Simulation summary

compound; symmetry; theory; result
ScMg5Pt6; Cmmm; r2SCAN meta-GGA; "bandwidth of hyperbolic dispersion 0.00 eV; average interband dielectric loss factor ε″ over the 800–2500 nm band 36"
rubidium monogermanide (RbGe); I4_1/acd; r2SCAN meta-GGA; "4p orbital population per Rb atom (occupied states) 6.0; occupied Rb 4p band center relative to the valence band maximum -12.39 eV; 4s orbital population per Ge atom (occupied states) 1.6; occupied Ge 4s band center relative to the valence band maximum -6.94 eV; 4p orbital population per Ge atom (occupied states) 3.0; occupied Ge 4p band center relative to the valence band maximum -1.51 eV"
AcNiSb; P6_3/mmc; r2SCAN+rVV10; volume 25.4 Å³/atom
Fe2PdCl8; C2/m; r2SCAN+U+rVV10; "average Bader volume of Fe 11.3 Å3; average Bader volume of Pd 17.4 Å3; average Bader volume of Cl 30.8 Å3"